First-principles data

Task: estimate the HISS result for RuCoIr₂Si₂ (P3m1).
Answer: calculated VBM–CBM gap 0.00 eV

Task: estimate the PBEsol result for Bi₂SnHg (P4/mmm).
Answer: calculated VBM–CBM gap 0.00 eV

As measured, Sn2Hg3Rb2S8 (monoclinic) has a band gap of 2.4 eV.
Task: estimate the AM05 result for Sn₂Hg₃Rb₂S₈ (P-1).
Answer: calculated VBM–CBM gap 1.74 eV

Task: estimate the DD-r²SCANH result for TiAl₂BaO₆ (R-3) (fixed BaAl₂HfO₆ cell).
Answer: calculated VBM–CBM gap 6.06 eV

Task: estimate the HISS result for Ti2Cu3 (I4/mmm) (-1% biaxial strain in the (001) plane).
Answer: calculated VBM–CBM gap 0.00 eV

Q: What does HSE06 give for Al₄Ga₃In₃P₆As₄ (Cm)?
A: The calculated VBM–CBM gap is 1.79 eV.

Task: estimate the GAM result for C₁₂H₈Br₂AuN₄ (P-1).
Answer: calculated VBM–CBM gap 0.00 eV

Q: What does PBEsol give for Ag₃Zr (P4/nmm)?
A: The calculated VBM–CBM gap is 0.00 eV.

Task: estimate the HSE06 result for Sr₂Mg₂SiGa (P2₁/m).
Answer: calculated VBM–CBM gap 0.00 eV

Task: estimate the TASK result for GeSc₄Se₇ (P-3m1).
Answer: calculated VBM–CBM gap 1.59 eV

Q: What does HSE06 give for Ti₁₇O₄₇ (P2/m)?
A: The calculated VBM–CBM gap is 0.00 eV.

Q: What does r2SCAN give for InAlPAs (P3m1) (+3% uniaxial strain along [1-100])?
A: The calculated VBM–CBM gap is 1.18 eV.

Q: What does r²SCAN+SOC give for Sc2N3 (P-3m1)?
A: The calculated VBM–CBM gap is 0.00 eV.

Q: What does PBE0 give for V₂NiMnO₇ (C2) (remark: not the ground state)?
A: The calculated VBM–CBM gap is 2.58 eV.

Q: What does PBEsol give for Ga₂Al₂InSb₅ (Cc)?
A: The calculated VBM–CBM gap is 0.41 eV.

Q: What does HSE06 give for BAlPSb (Pmm2)?
A: The calculated VBM–CBM gap is 0.00 eV.